DFT results

Task: estimate the rev-vdW-DF2 result for the band of the bend of OH bonded to Si (2 modes per cell) at the reacting site before the step Y-O-H* + HfCl4 → Y-O-HfCl3* + HCl (earlier: YCp3 binds at O-H and loses Cp as CpH, then H2O replaces the grafted group's Cp with OH, releasing CpH (twice)) on (101) surface of α-cristobalite SiO₂ with 4.9 Q³ silanols/nm² (1.6 nm² per periodic cell) (remark: such values missed their lab check in r2SCAN+rVV10; one OH had gained or lost an atom beforehand, which the equation doesn't show).
Answer: intensity-weighted ⟨ν̃_harm⟩ 987 cm-1